DFT results

Task: estimate the MACE-MPA-0 (machine-learned potential) result for Hf₂SnSiO₈ (space group #35).
Answer: mean atomic volume 11.4 A^3/atom

Task: estimate the GGA-PBEsol result for Ba₂Bi₂O₂Te₃ (space group #12) (remark: doubtful).
Answer: average electron effective mass 0.24 m₀

Q: What does rev-vdW-DF2 give for PtPd₂ (space group #63) (-1.5% [001] uniaxial strain)?
A: The mean atomic volume is 15.2 A^3/atom.

Task: estimate the LDA result for rock-salt TiN (space group Fm-3m).
Answer: density of states N(E) averaged over approximately EF ± 0.4 eV 0.393 states/eV per atom and ω_max(Γ) of the simulation cell 579.7 cm-1

Task: estimate the MACE-MPA-0 (machine-learned potential) result for La₂W₄SiGe₃C₂ (space group #107).
Answer: mean atomic volume 16.9 A^3/atom

Task: estimate the GGA-PBEsol result for YAuSi (space group P63mc).
Answer: electrical resistivity at 300 K 102.0 μΩ cm

Q: What does HSE06 give for AlGeP (space group #160)?
A: The theoretical E_gap is 1.18 eV.

Task: estimate the r²SCAN result for Nb₄CuAg (space group #99).
Answer: density of states N(E) averaged over approximately EF ± 0.4 eV 0.762 states/eV per atom, ω_max(Γ) of the simulation cell 242.9 cm-1 and mixing energy relative to Nb₂Cu and Nb₂Ag in the P4/nmm structure 9.590 meV per atom